Computed values

According to r²SCAN, tetragonal intermetallic NdCr4Al8 (space group I4/mmm) has a shear modulus G of 84.1 GPa, a modulus of elasticity in tension of 195 GPa, a negative ratio of transverse to axial strain of 0.16, a ρ_calc of 4.38 g/cc, a K of 95.4 GPa and a universal anisotropic index of 0.08. According to r²SCAN, cubic intermetallic CaCuAgIn (space group F-43m) has a shear modulus G of 15.8 GPa, a modulus of elasticity in tension of 43.9 GPa, a negative ratio of transverse to axial strain of 0.39, a ρ_calc of 6.78 g/cc, a K of 64.9 GPa and a universal anisotropic index of 0.03. According to r²SCAN, Ca4AgZn3 (space group Pmm2) has a shear modulus G of 14.9 GPa, a modulus of elasticity in tension of 39.4 GPa, a negative ratio of transverse to axial strain of 0.32, a ρ_calc of 3.65 g/cc, a K of 35.3 GPa and a universal anisotropic index of 0.74. At the r²SCAN level, tetragonal intermetallic Hf4TiZn5 (space group P4/mmm) shows a shear modulus G of 54.9 GPa, a modulus of elasticity in tension of 143 GPa, a negative ratio of transverse to axial strain of 0.31, a ρ_calc of 10.5 g/cc, a K of 123 GPa and a universal anisotropic index of 2.3. According to r²SCAN, NdCo4B (space group P6/mmm) has a shear modulus G of 71.8 GPa, a modulus of elasticity in tension of 187 GPa, a negative ratio of transverse to axial strain of 0.30, a ρ_calc of 8.47 g/cc, a K of 156 GPa and a universal anisotropic index of 0.08. At the r²SCAN level, hexagonal intermetallic TaCoIr (space group P63/mmc) shows a shear modulus G of 129 GPa, a modulus of elasticity in tension of 335 GPa, a negative ratio of transverse to axial strain of 0.30, a ρ_calc of 17.2 g/cc, a K of 275 GPa and a universal anisotropic index of 0.46. At the r²SCAN level, tetragonal CuLaOS (space group P4/nmm) shows a shear modulus G of 43.1 GPa, a modulus of elasticity in tension of 112 GPa, a negative ratio of transverse to axial strain of 0.29, a ρ_calc of 6.15 g/cc, a K of 89.1 GPa and a universal anisotropic index of 0.31. Experimentally, CuLaOS (P4/nmm) has a density of 6.14 g/cm³ (measured density). According to r²SCAN, tetragonal intermetallic Sc3TiRu4 (space group P4/mmm) has a shear modulus G of 71.5 GPa, a modulus of elasticity in tension of 188 GPa, a negative ratio of transverse to axial strain of 0.31, a ρ_calc of 7.73 g/cc, a K of 168 GPa and a universal anisotropic index of 0.47. At the r2SCAN+rVV10 level, rhombohedral Nb2CS2 (space group R-3m) shows a shear modulus G of 48.0 GPa, a modulus of elasticity in tension of 119 GPa, a negative ratio of transverse to axial strain of 0.24, a ρ_calc of 5.44 g/cc, a K of 54.9 GPa and a universal anisotropic index of 5.9. According to r²SCAN, tetragonal Rh2BaGeP (space group I4mm) has a shear modulus G of 47.0 GPa, a modulus of elasticity in tension of 119 GPa, a negative ratio of transverse to axial strain of 0.27, a ρ_calc of 7.12 g/cc, a K of 80.8 GPa and a universal anisotropic index of 0.84. At the r²SCAN level, monoclinic calcium iridium oxide Ca2Ir3O8 (space group C2/m) shows a shear modulus G of 43.9 GPa, a modulus of elasticity in tension of 119 GPa, a negative ratio of transverse to axial strain of 0.36, a ρ_calc of 7.71 g/cc, a K of 133 GPa and a universal anisotropic index of 0.89. According to r²SCAN, hexagonal intermetallic LiCaPb (space group P-6m2) has a shear modulus G of 26.7 GPa, a modulus of elasticity in tension of 62.9 GPa, a negative ratio of transverse to axial strain of 0.18, a ρ_calc of 5.45 g/cc, a K of 32.2 GPa and a universal anisotropic index of 0.05.